r2SCAN meta-GGA gives HfBaF6 [Fm-3m] a density ρ of 3.66 g/cm^3 and a crystal binding energy relative to isolated atoms of 5.83 eV per atom.
r²SCANh predicts that Ba2Hf3O8 [Cmmm] has a magnetic moment per atom of 0.00 μB/atom.
r²SCAN+U+rVV10 predicts that Co3O4 [C2/m] has a ΔE_f of -1.03 eV per atom. In experiments on Co3O4 (Fd-3m), the formation enthalpy is -891 kJ/mol.
HSE06 hybrid DFT predicts that YbIn2Se4 [Cccm] has a calculated bandgap of 1.41 eV.
HSE06 hybrid DFT gives AgSrAs [P6_3/mmc] a ΔE_f of -0.89 eV per atom.
r²SCAN+rVV10 gives MoO3 [P31m] a G-modulus of 41 GPa and an E of 109 GPa.
r²SCAN+U predicts that V2FeSbO8 [Cmmm] has a density ρ of 5.41 g/cm^3.
DFT (PBE) predicts that BeCeSi [P6_3/mmc] has a maximum atomic magnetic moment μ_max of 0.43 Bohr magnetons, a magnetization of 0.00 T, an abs((N_↑ − N_↓)/(N_↑ + N_↓)) at E_F of 0.0 % and an E(lowest non-FM order) − E(FM) of -6 meV per magnetic atom.